Simulation summary

## wurtzite AlN (space group P63mc), vacancy of Al next to interstitial H, charge +1, spin 3/2, about Cs symmetry, nucleus: Al with 4 N at 1.87 to 1.89 Å, 1.89 Å from the atom with the most spin, mean of 2 alike
DD-PBE0 on HSE06 geometries results
remark: a state with opposed spins is lower; the ground state is unsure
quadrupole coupling constant C<sub>Q</sub>(²⁷Al): 4.23 MHz
spin density integrated over the atom's Voronoi cell: 0.000 electrons

## V_O–2H complex near the interface of a-Al<sub>2</sub>O<sub>3</sub> on a-InGaZnO<sub>4</sub>, d<sub>int</sub> = 0.4 Å (in a-Al<sub>2</sub>O<sub>3</sub>, from interface #2)
HISS results
remark: one site in one model; the passivant doesn't stay bonded at the defect; includes a wider rearrangement of the stack; an unsure charge correction; the same calculation in HSE06 missed its lab check
(+4/+2) charge transition level above the a-InGaZnO<sub>4</sub> VBM: 3.39 eV

## gaseous RhF2Cl, name: chlorodifluororhodium
r²SCAN-D4//ωB97X-D3(BJ) results
remark: the singlet is spin-contaminated, so the true gap is probably about twice this
S–T gap E<sub>singlet</sub> − E<sub>triplet</sub> (without ZPVE): 0.33 eV

## amorphous SiO<sub>2</sub> with 4.1 OH per 100 Å² of surface, reaction [C2H3O2]* + Mo(NtBu)2(NMe2)2 → NMe2* + [C2H3O2]Mo(NtBu)2(NMe2) (Mo(NtBu)2(NMe2)2 = bis(tert-butylimido)bis(dimethylamido)molybdenum) at a full inhibitor layer of acetic acid (bound by AcOH + OH* → C2H3O2* + H2O; 3.4 per nm²), 1.45 nm² slab cell, gas phase at 10 Pa
transition-state theory on ωB97M-V//r²SCAN+rVV10 results
remark: not checked against measurements; from a constrained structure, not a true saddle; one patch of a glass that a learned potential made; the slab has a lower form; with estimated vibrations
log10 of the net rate per site in s⁻¹ at 150 °C, ignoring competing reactions: -7.4
log10 of the net rate per site in s⁻¹ at 250 °C, ignoring competing reactions: -6.8
log10 of the net rate per site in s⁻¹ at 350 °C, ignoring competing reactions: -6.4

## InGaZnO<sub>4</sub> (space group P2/m), Al<sub>Zn</sub>–V<sub>In</sub>, cation-ordered supercell, global-minimum configuration found per charge state
HSEsol results
remark: the supercell may bias an open shell's anisotropy; not checked against measurements
lowest eigenvalue of the elastic dipole tensor in charge state -1, with the Fermi level at the VBM (positive for lattice expansion): -7.6 eV
P<sub>2</sub> (principal elastic dipole components ordered P<sub>1</sub> ≤ P<sub>2</sub> ≤ P<sub>3</sub>, positive = expansive), q = -1, E<sub>F</sub> = E<sub>VBM</sub>: -3.9 eV
largest principal value of the elastic dipole tensor in charge state -1 with the Fermi level at the VBM (positive for lattice expansion): -2.1 eV

## splitting of a free GeHI molecule into neutral GeI and H fragments
ωB97M-V//ωB97X-D3(BJ) results
remark: not checked against measurements
dissociation energy at 0 K: 2.73 eV

## the aqueous conversion of [Ti(H3SiO4)(OH)2(H2O)3]⁺ (distorted octahedral, singlet, ligand bound by 1 O, protonated at O ×3) to [Ti(H3SiO4)(OH)2(H2O)2]⁺ (trigonal bipyramidal, singlet, ligand bound by 1 O, protonated at O ×3), balanced by liquid water; ligand, in any protonation state: silicate
r²SCAN-D4/SMD//B3LYP-D4 with no outer waters results
remark: not checked against measurements
standard Gibbs energy change (ΔG°, 25 °C): 21.6 kJ mol⁻¹

## In-Ga-O in the amorphous phase (In:Ga at. ratio 2:1), O atom (bonded to 3 In and 1 Ga; 3.02 Å from the defect) at interstitial H (charge -1; as H on metal; nearest metals In at 1.9 Å, In at 2.0 Å, In at 2.4 Å, Ga at 2.7 Å and Ga at 3.2 Å)
DFT (r2SCAN) results
remark: such values missed their lab check; a learned potential made the glass; usually not the lowest form at this charge
¹⁷O quadrupolar coupling constant C_Q: 2.58 MHz
EFG asymmetry parameter η: 0.68

## HfZrO4 (space group Pc), vacancy of Zr, polar orthorhombic phase, Hf and Zr in alternate (001) planes, charge -1, spin 1/2, about C1 symmetry, nucleus: Hf with 7 O at 2.02 to 2.39 Å, 2.39 Å from the atom with the most spin
PBEsol on HSE06 geometries results
remark: the state is in doubt; the isotropic part lacks core polarization
isotropic component of the ¹⁷⁷Hf hyperfine tensor: -4.03 MHz
dipolar ¹⁷⁷Hf hyperfine coupling constant T (A∥ = a<sub>iso</sub> + 2T): 1.34 MHz

## atomic boron overlayer on the rhodium (211) surface, 1.07 nm² of surface per periodic cell
rev-vdW-DF2 results
remark: the surface itself rearranges; lies above a mixture of thinner and denser layers in rev-vdW-DF2
Φ(θ = 5.6 nm⁻²): 5.23 eV
average Bader charge per adsorbate at a coverage of 5.6 nm⁻²: 0.26 e
Φ(θ = 11.2 nm⁻²): 5.24 eV
average Bader charge per adsorbate at a coverage of 11.2 nm⁻²: 0.24 e

## 3C-SiC, Y<sub>C</sub>, defect charge +3, Y relaxes away from the ideal site
DFT (PBEsol) results
remark: from a small supercell, whose images affect the defect strongly
yttrium–silicon separation (2 closest Si atoms neighbouring Y or its initial position): 2.46 Å
Y–Si bond-stretching force constant k (2 closest Si among the neighbours of Y and of its original site): 13.1 eV/Å²
yttrium–carbon separation (4 closest C atoms neighbouring Y or its initial position): 2.51 Å
Y–C bond-stretching force constant k (4 closest C among the neighbours of Y and of its original site): 2.6 eV/Å²
Y···Si contact distance for the 3rd to 4th closest of the Si atoms adjacent to Y or to its site before relaxation: 2.78 Å
Y–Si bond-stretching force constant (3rd to 4th closest Si atoms among the neighbours of Y and of its original site): 6.2 eV/Å²

## aqueous cleavage of the Si-O bond of Si(OH)2-O in the ring Si(OH)2O(SiH2O)2 (a cluster model of strained SiO2) by F⁻, with 3 extra explicit water molecules and 1 M etchant, via an associative route
LC-ωPBE-D3(BJ)/SMD//B3LYP-D4 results
remark: this method missed its lab check
ΔG‡ at 25 °C (maximum rise in G from the reactants or any prior minimum): 54.7 kJ mol⁻¹
base-10 logarithm of the per-bond Eyring rate in s⁻¹ at 25 °C and an etchant concentration of 1 mol L⁻¹: 3.2